First-principles data

Compound	Symmetry	System	measured	Method	Remark	Result
tantalum niobium nitride (TaNbN2)	P-6m2	neutral niobium-on-tantalum antisite, 48-atom cell	-	GGA-PBE	-	near-Fermi-level density of states (DOS, window half-width ≈ 0.4 eV) 0.189 states/eV per atom
Ta3Ge4Si2	C222	-	-	PET-OMAD-S (machine-learned potential)	-	formation energy -0.40 eV per atom
zinc tin trioxide(001) surface	C2/m	12.0 Å film	-	GGA-PBE	-	electron affinity 6.11 eV
rhombohedral chromic chloride	R-3	two-dimensional structure, 1 layer	-	LAK	-	net spin moment 0.75 μB per atom
In4SbAs3	P-43m	-	-	PBE+D3(BJ)	doubtful	maximum zone-centre phonon frequency ω_max of the modelled cell 201.8 cm-1
indium aluminum nitride (In2AlN3)	Cm	-	-	GGA-PBE	-	formation energy -0.33 eV per atom
B2 ruthenium monoaluminide(110) surface	Pm-3m	4.2 Å film	-	r²SCAN	-	near-Fermi-level density of states (DOS, window half-width ≈ 0.2 eV) 1.392 states/eV per atom
SnGe2SSe2(11-20) surface	P3m1	7.9 Å film	-	GGA-PBEsol	-	electron affinity 4.02 eV
GST225	Cm	-	Ge2Sb2Te5 (layered tetradymite-like, P-3m1): formation enthalpy -96.16 kJ/mol, or -0.1107 eV/atom (298 K, silver-saturated, extrapolated from 455-505 K, EMF of galvanic cells)	AM05	doubtful: it includes the strain energy of another functional's geometry	formation energy -0.06 eV per atom
Cu2CoSnS4	I-42m	neutral Co-on-Cu antisite, 32-atom cell	-	GGA-PBEsol	doubtful: the moment doesn't fit the electron count, so bands are partly filled on this k-mesh	total magnetization of the cell 0.968 Bohr magnetons; maximum local spin moment 1.632 Bohr magnetons
MgZn3SSe3	Pm	aluminum at the zinc position (site 5 of 6), 1 in 12	-	PBEsol+D3	-	calculated largest energy gap near the Fermi level 1.601 eV; calculated HOMO-LUMO gap 0.000 eV
kesterite-type copper zinc tin sulphide	-	under -0.8% of biaxial strain in the (001) plane	-	HSE	-	calculated HOMO-LUMO gap 1.344 eV